First-principles data

the aqueous equilibrium [Sc(H2O)7]³⁺ + F⁻ ⇌ [ScF(H2O)5]²⁺ + 2 H2O
functional: LC-ωPBE-D3(BJ)/SMD//B3LYP-D4 with no outer waters
remark: the same calculation in ωB97M-V/SMD missed its lab check; the method's mean absolute error on like measurements is 8.8 log units
decadic logarithm of the complexation constant at 25 °C: 26.1